Simulation summary

tetragonal Ga2ZnHf in P4/mmm by PBEsol => formation energy -0.4 eV per atom
AgTlTe in P-6m2 by PBEsol => formation energy -0.1 eV per atom; vs measured: AgTlTe (Pnma): formation enthalpy = -62.8 kJ/mol, or -0.217 eV/atom (298 K, EMF)
tetragonal In2LiAgSe4 in I-4 by SCAN (remark: doubtful: it includes the strain energy of another functional's geometry) => formation energy -0.7 eV per atom
tetragonal Ba4SbAs in P4/mmm by OFR2 => formation energy -1.0 eV per atom